DFT results

When an isolated neutral K–Te atom pair (for the lowest-energy unrestricted determinant found) is calculated with scalar-relativistic r²SCAN (remark: spin-contaminated, so the true ground state's may differ), the net number of unpaired electrons at 0.25 Å is 1.
When the band of the rock of BH2 bonded to Ge and Si (mixed with the twist of BH2 bonded to Ge and Si; one mode per cell) at the reacting site after the step B2H6(g) → BH3* + BH3(g) (at the two atoms of one dimer (bare Si and bare Ge)) on Si(001)-(2×1) surface terminated with hydrogen except at the reaction site (2.4 nm² supercell) is calculated with r²SCAN+rVV10 (remark: the product may have lower forms), the portion of the band attributable to the stated motion is 70 %.
When adsorbed H2 on Mo(110) with preadsorbed N(CH3)2 at 2.7 per nm² (1.12 nm² surface supercell) is calculated with rev-vdW-DF2 (remark: this method missed its lab check on clean surfaces; an adsorbed state may be short-lived; it may split as it lands), the coverage-induced change in adsorption energy from the clean surface (positive if weaker) is 0.00 eV.
When a Ga atom (bonded to 4 O; 3.13 Å from the defect) at interstitial H (charge -1; as H on metal; nearest metals Ga at 1.6 Å, Ga at 2.6 Å, In at 2.7 Å, Zn at 2.9 Å and Ga at 3.0 Å) in amorphous InGaZnO4 is calculated with DFT-r2SCAN (remark: not checked against measurements; a learned potential made the glass; usually not the lowest form at this charge; without the cell's charged background, about 0.2 eV higher per unit of positive charge; with the core hole its sign may differ), the ΔEB(Ga 1s, initial state) with respect to the pristine-film Ga average is 0.07 eV and the ΔEB(Ga 1s, initial state) with respect to the same site in the defect-free cell is -0.10 eV.
When the gas-phase ion-pair formation e⁻ + Mo(PhEt)(CO)2 → Mo(PhEt)(CO)⁻ + CO⁺ + e⁻ (PhEt: ethylbenzene) is calculated with r²SCAN-D4//ωB97X-D3(BJ) (remark: not checked against measurements), the 0 K thermochemical threshold energy is 15.34 eV.
When a single Ru adatom on Ru(0001) with a 3:1 Ru:Cu mixed surface layer is calculated with r²SCAN+rVV10 (remark: the slab's magnetism may be an artefact; the added element's arrangement is assumed), the shortest interatomic distance to Ru at the equilibrium adsorption site (lowest in energy) is 2.35 Å, the vertical distance above the outermost atom of the clean surface, at the minimum-energy site is 1.50 Å, the Bader charge at the lowest-energy site is -0.07 e and the abs(μ_spin) on the adatom (Hirshfeld, lowest site) is 0.00 Bohr magnetons.
When the reaction OH* + BuNH2 → C4H10N* + H2O (BuNH2 = butylamine) on SiOCH, modeled as methylated amorphous SiO2 with 2.8 Si-CH3 and 1.4 OH per nm² (in-plane cell area 1.45 nm², pressure of the gas 10 Pa) is calculated with transition-state theory on ωB97M-V//r²SCAN+rVV10 (remark: r2SCAN+rVV10 missed its lab check on sticking probabilities; one patch of a glass that a learned potential made; the slab may have a lower form), the log10(r_net / s⁻¹) per site at 150 °C, competing reactions neglected is -7.6, the log10(r_net / s⁻¹) per site at 250 °C, competing reactions neglected is -6.4, the log10(r_net / s⁻¹) per site at 350 °C, competing reactions neglected is -5.5 and the log10(r_net / s⁻¹) per site at 450 °C, competing reactions neglected is -4.9.
We ran B2GP-PLYP-D3(BJ)//ωB97X-D3(BJ) on the gas-phase dissociative electron attachment e⁻ + C6F12O → (CF3)2CFCO⁻ (as loosely held pieces) + C2F5 (parent molecule: perfluoro(2-methyl-3-pentanone)) (remark: not checked against measurements) and found that its 0 K thermochemical threshold energy is 0.65 eV.
When the reaction [C11H19O2]* + Mo(CO)6 → [C11H19O2]Mo(CO)5* + CO at a full inhibitor layer of 2,2,6,6-tetramethyl-3,5-heptanedione (enol) (bound by Hthd + OH* → C11H19O2* + H2O; 1.8 per nm²), less one molecule per cell, on a-Al2O3 (7.2 OH/nm²) (1.11 nm² surface unit cell) is calculated with r²SCAN+rVV10 (remark: not checked against measurements; one patch of a glass that a learned potential made; the slab has a lower form), the ΔE‡ relative to the separated reactants is 1.17 eV, the activation barrier relative to the adsorbed state is 1.92 eV, the reaction energy to the adsorbed products, relative to the separated reactants is 0.58 eV and the net reaction energy with reactants and products at infinite separation is 0.80 eV.
We ran HISS on a Ge interstitial in zinc-blende Si0.5Ge0.5 (F-43m) (ordered alloy, total magnetic moment 1 μB for q = +1 and 0 μB for q = 0, metastable configuration for q = +1) (remark: one charge is never the lowest (negative U); the same atoms are lower as another defect; one vibration describes it poorly; such values missed their lab check) and found that its Huang–Rhys factor in charge state +1, starting from the geometry of charge state 0 is 31, its effective vibrational quantum ħΩ at charge +1 along the generalized coordinate Q between charge states +1 and 0 is 10 meV, its Huang–Rhys factor in charge state 0, starting from the geometry of charge state +1 is 25, its effective vibrational quantum ħΩ at charge 0 along the generalized coordinate Q between charge states +1 and 0 is 16 meV and its PL FWHM (0 K, electron capture, initial charge +1) is 0.13 eV.
We ran rev-vdW-DF2 on the conversion of adsorbed Ir(CH2CHCH2)3 and adsorbed oxygen into adsorbed Ir(CH2CHCH2)2(CH2CCH2) and adsorbed OH on Ir(211) (remark: this method puts whole depositions too far uphill) and found that its reaction energy with each species adsorbed separately is -0.57 eV.
When the gas-phase dissociative ionization e⁻ + Mo(NtBu)Cl → MoCl + NtBu⁺ (rearranged) + 2 e⁻ is calculated with PBE0-D3(BJ)//ωB97X-D3(BJ) (remark: not checked against measurements), the 0 K thermochemical threshold energy is 10.41 eV.